Simulation summary

Within r2SCAN+rVV10, NiNbAl$_{2}$ (P4/mmm, no. 123) is found to have an E$_{form}$ of -0.43 eV atom⁻¹.
MgSc$_{3}$Ru$_{2}$ (P4/mmm, no. 123) was studied in PBEsol, where its E$_{form}$ equals -0.44 eV atom⁻¹.
HfCuSn (P6$_{3}$mc, no. 186) was studied in PBEsol, where its E$_{form}$ equals -0.33 eV atom⁻¹.
Ba$_{2}$CaSe$_{3}$ (P$\bar{3}$m1, no. 164) was studied in r2SCAN, where its E$_{form}$ equals -2.33 eV atom⁻¹.
RbCu$_{3}$OSe (P3m1, no. 156) was studied in r2SCAN, where its E$_{form}$ equals -0.62 eV atom⁻¹.
Within LDA, Sc$_{6}$AlSnC$_{2}$ (Fm$\bar{3}$m, no. 225) is found to have an E$_{form}$ of -0.81 eV atom⁻¹.
Within PET-MAD-S 1.6 (machine-learned potential), RbSnTe$_{2}$F (P2$_{1}$/m, no. 11) is found to have an E$_{form}$ of -1.30 eV atom⁻¹.
Within r2SCAN, Sr2NaO2Br (R-3m) is found to have an E$_{form}$ of -2.39 eV atom⁻¹.
Within r2SCAN+SOC, YIrP (P$\bar{6}$2m, no. 189) is found to have an E$_{form}$ of -1.23 eV atom⁻¹.
AgCuCdSiS4 (I-4) was studied in PET-MAD-S 1.6+D3(BJ) (machine-learned potential), where its E$_{form}$ equals -0.65 eV atom⁻¹.
YScIrNi (F$\bar{4}$3m, no. 216) was studied in RPA@r2SCAN, where its E$_{form}$ equals -0.70 eV atom⁻¹.
IrNi$_{2}$MgB (P4/mmm, no. 123) was studied in HSE06, where its E$_{form}$ equals -0.39 eV atom⁻¹.
Within MS-B86bl, Lu$_{2}$NiZn (Amm2, no. 38) is found to have an E$_{form}$ of -0.36 eV atom⁻¹.
Ti$_{4}$AuZnC$_{2}$ (P$\bar{6}$m2, no. 187) was studied in MS2, where its E$_{form}$ equals -0.64 eV atom⁻¹.
Within HSE06, HgCu$_{2}$Bi (Pmmn, no. 59) is found to have an E$_{form}$ of 0.10 eV atom⁻¹.
Within HSE06, CaAlAg4 (F-43m) (remark: doubtful: it includes the strain energy of another functional's geometry) is found to have an E$_{form}$ of -0.11 eV atom⁻¹.
Within r2SCAN+rVV10, NiAl$_{2}$ (P$\bar{3}$m1, no. 164) is found to have an E$_{form}$ of -0.30 eV atom⁻¹.
Al4NP3 (Amm2) was studied in PET-MAD-S 1.6 (machine-learned potential), where its E$_{form}$ equals -0.72 eV atom⁻¹.
Within LDA, Al$_{3}$P$_{2}$As (I$\bar{4}$m2, no. 119) is found to have an E$_{form}$ of -0.56 eV atom⁻¹.
Within LAK, Pb3Sn2Se4Te (R3m) (remark: doubtful: it includes the strain energy of another functional's geometry) is found to have an E$_{form}$ of -0.48 eV atom⁻¹.
Within HSE06, Rb$_{3}$AuBr$_{2}$ (Immm, no. 71) is found to have an E$_{form}$ of -1.35 eV atom⁻¹.
Within r2SCAN, Ag$_{4}$CuAu$_{3}$As$_{4}$ (I$\bar{4}$2m, no. 121) is found to have an E$_{form}$ of 0.14 eV atom⁻¹.
TiAu$_{4}$ (I4/mmm, no. 139) was studied in r2SCAN (remark: doubtful: it relaxed to a cell whose proportions differ from the given one's by over 8%), where its E$_{form}$ equals -0.13 eV atom⁻¹.
NbPtAl2 (P4/mmm) was studied in r2SCAN-L, where its E$_{form}$ equals -0.63 eV atom⁻¹.
ordered In$_{0.6}$Al$_{0.4}$As (Imm2, no. 44) was studied in PBEsol, where its E$_{form}$ equals -0.28 eV atom⁻¹.
Within PET-MAD-S 1.6 (machine-learned potential), Ca2SnP2 (Cmc21) is found to have an E$_{form}$ of -0.93 eV atom⁻¹.
Ta$_{4}$WRu (P4/mmm, no. 123) was studied in OFR2 (remark: doubtful: it includes the strain energy of another functional's geometry), where its E$_{form}$ equals -0.23 eV atom⁻¹.
MgSc$_{2}$SnO$_{6}$ (R3, no. 146) was studied in SCAN+rVV10, where its E$_{form}$ equals -3.16 eV atom⁻¹.
Cu$_{2}$CaCl$_{4}$ (P$\bar{4}$2m, no. 111) was studied in PBEsol, where its E$_{form}$ equals -1.21 eV atom⁻¹.
Within r2SCAN, BaSiTe$_{3}$ (P$\bar{1}$, no. 2) is found to have an E$_{form}$ of -0.89 eV atom⁻¹.
Within HSE06, CdHgSTe (Cm, no. 8) is found to have an E$_{form}$ of -0.44 eV atom⁻¹.
CsKNaSb (P$\bar{3}$m1, no. 164) was studied in LDA, where its E$_{form}$ equals -0.49 eV atom⁻¹.